First-principles data

Within HSE06-D3(BJ), the band of the scissor of NH2 bonded to Al (4 modes per cell) at the reacting site after the step N-H* + HfCl4 → N-HfCl3* + HCl on (10-10) surface of AlN with one NH2 group bonded to each outermost aluminum and one hydrogen atom to each outermost nitrogen (cell area 0.9 nm²) (remark: the product may have lower forms) is found to have an intensity-weighted average harmonic wavenumber of 1591 cm-1.

Within rev-vdW-DF2, the band of the antisymmetric C-H stretch of CH3 bonded to Si (6 modes per cell) at the reacting site after the step O-H* + SiMe3(NMe2) → O-SiMe3* + HNMe2 on hydroxylated bixbyite In2O3(111) surface with 3.4 bridging OH/nm² (cell area 1.8 nm²) (remark: such values missed their lab check in r2SCAN+rVV10; the product may have lower forms) is found to have an intensity-weighted average harmonic wavenumber of 2994 cm-1.

The band of the Mo-Cl stretch of Cl bonded to Mo (one mode per cell) at the reacting site after the step O-MoCl4* + H2O + H2O → O-MoCl3(OH)* + HCl + H2O (earlier: MoCl5 binds at O-H and loses Cl as HCl) on (101)-oriented alpha-cristobalite SiO2 with 4.9 Q3 Si-OH surface sites per nm² (cell area 1.6 nm²) was studied in rev-vdW-DF2 (remark: such values missed their lab check in r2SCAN+rVV10; the product may have lower forms; less sure, as it couples to atoms that were held), where its harmonic vibrational wavenumber ν̃ equals 403 cm-1.

The B–P complex (B_Si–P_Si) in beta-trisilicon tetranitride (P63/m, #176) (charge 0, C1 symmetry, local vibrational mode: the highest of 6, mostly of atoms other than the defect's P and B, in a phonon gap) was studied in DFT (r2SCAN) (remark: its lab check passed, but had no case like this), where its ω_harm equals 832 cm-1.